First-principles data

Compound, Space group, System, Method, Remark, Result
AlPt4Pd4, I4/mmm, -, DFT (r2SCAN), -, asymmetry parameter of the electric field gradient at Pd 0.11; Vzz(Pt) 1.43 ×10²¹ V/m²; asymmetry parameter of the electric field gradient at Pt 0.64
YB, R-3m, -, r²SCAN+rVV10, -, density of states at the Fermi level 0.64 per eV per atom; bare electronic specific heat coefficient γ 3.02 mJ/(mol K²)
BiB2O4F, P3_2, bismuth vacancy, DD-RSH-CAM, -, (+1/0) level relative to the valence band maximum 2.80 eV
orthorhombic zirconium phosphate tungstate, -, zirconium interstitial, r²SCAN with HSE06 band edges, further charges may be stable, (+3/+2) level's depth below the conduction band minimum 1.19 eV
Zn2Ag2F7, Fd-3m, -, DFT (r2SCAN), -, spin-wave stiffness 429 meV Å²; A_exch 1.2 pJ/m
HfMnSr2S5, Cmc2_1, -, DFT (r2SCAN), -, √⟨u_a²⟩ of Hf at 298 K 0.089 angstrom; root-mean-square displacement of hafnium atoms along b at 298 K 0.088 angstrom; rms displacement of Hf along c at 298 K 0.101 angstrom; √⟨u_a²⟩ of S at 298 K 0.091 angstrom; root-mean-square displacement of sulfur atoms along b at 298 K 0.097 angstrom; rms displacement of S along c at 298 K 0.103 angstrom
Y3ONS2, C2/m, "P on S's site, site 4i at 0.36 0 0.53, in the growth that favours it most", r²SCAN with HSE06 band edges, -, formation energy in the +2 charge state with the Fermi level at the valence band maximum -0.20 eV
AuPtCa2, P2_1/m, Au-197 Mossbauer data, DFT (r2SCAN), -, ΔEQ(Au) 1.84 mm/s; Vzz(Au) 15.9 ×10²¹ V/m²; asymmetry parameter of the electric field gradient at Au 0.75
Ag2MnGeS4, I-42m, -, r²SCAN + SOC, -, m_orb(Mn) for M ∥ [012] 0.005 Bohr magnetons; local orbital moment on Mn for spin quantisation along the a axis 0.003 Bohr magnetons
Pt2Ni4Co3, C2/m, -, r²SCAN + SOC, -, orbital contribution to the Pt magnetic moment with spins oriented along [−0.03 0 1] 0.110 Bohr magnetons; μ_orb of Pt (spins ∥ b) 0.114 Bohr magnetons
C13H8AuN3S2, C2, -, r²SCAN+rVV10, -, Vzz(Au) 22.9 ×10²¹ V/m²; asymmetry parameter of the electric field gradient at Au 0.65; magnitude of e²qQ/h at the Au site 303 MHz; highest nuclear quadrupole resonance frequency of gold 162 MHz
IrRuLa4, Cmmm, -, DFT (r2SCAN), -, magnitude of e²qQ/h at the Ir site 171 MHz; highest nuclear quadrupole resonance frequency of iridium 85.4 MHz